TaNbO2I6 (Cm, monoclinic) / rVV10 (remark: doubtful: the cell and its end members may not have kept one structure) / energy of mixing from NbOI3 and TaOI3 in the C2/m structure -0.123 meV/atom
Sc2SiO5 (I41/amd, tetragonal) / DFT-HSE06 / computed smallest direct gap 4.620 eV
CaIn2S4 (Cccm, orthorhombic) / DFT-PBEsol / transverse speed of sound in a polycrystal 2.282 km/s / elastic Debye temperature 264.3 K
Ta2VN3 (Amm2, orthorhombic) / SevenNet-0 (machine-learned potential) / shear modulus (Hill average) 130.1 GPa / Young's modulus (Hill average) 343.3 GPa / Poisson's ratio (Hill average) 0.320 / longitudinal speed of sound in a polycrystal 6.373 km/s / transverse speed of sound in a polycrystal 3.281 km/s / elastic Debye temperature 500.8 K
Mg2LaNbO6 (I4/m) / DFT-HSE06 / volume 14 Å³ per atom
Zr2CSn (R-3m, rhombohedral) / optB86b-vdW / volume 18 Å³ per atom
Sn2HfSiS2Se6 (Cm, monoclinic) / rev-vdW-DF2 (remark: doubtful: it includes the strain energy of another functional's geometry) / formation energy -0.6 eV per atom
YPdCd4 (F-43m, cubic), same cell size and shape as YPdAu4 / DFT-r2SCAN / mean distance to the nearest neighbour 2.873 Å / mean distance from the Cd site to its 6 nearest neighbours 2.725 Å
GaZn2Ge (R3m, rhombohedral), same cell size and shape as GaAl2Ge / DFT-HSE06 / computed band gap 0.0 eV
In5As4Sb (R3m, rhombohedral), at a pressure of 2 GPa / optB88-vdW / volume 30 Å³ per atom
MgCd2Sb2 (P-3m1, trigonal) / DFT-HSE06 (remark: doubtful: it includes the strain energy of another functional's geometry) / formation energy -0.2 eV per atom
AuGe (P63/mmc) / DFT-r2SCAN / computed band gap 0.0 eV
Ba2ZnH6 (P-3m1, trigonal), (0001) biaxial strain, ε = -1.2% / TASK / computed smallest direct gap 3.037 eV
SrCuZnGa (R3m, rhombohedral) / DFT-PBEsol / resistivity times mean free path, ρλ (in the basal plane) 10.45 10⁻¹⁶ Ω m² / Poisson's ratio (Hill average) 0.293 / longitudinal speed of sound in a polycrystal 3.986 km/s / transverse speed of sound in a polycrystal 2.158 km/s / elastic Debye temperature 258.6 K
RbAu3S2 (P-3m1, trigonal) / PBEsol+D3(BJ) (remark: doubtful: it relaxed to a cell whose proportions differ from the given one's by over 8%) / lowest optical phonon at the zone centre (negative if imaginary) 46.67 cm⁻¹
HfCuSn (F-43m, cubic) / DFT-PBEsol / density of states within about 0.2 eV of the Fermi level 0.497 states/eV per atom / mean Fermi velocity 5.669 10⁵ m/s / shear modulus (Hill average) 58.50 GPa / Young's modulus (Hill average) 151.2 GPa / elastic constant C11 207.8 GPa / elastic constant C12 78.50 GPa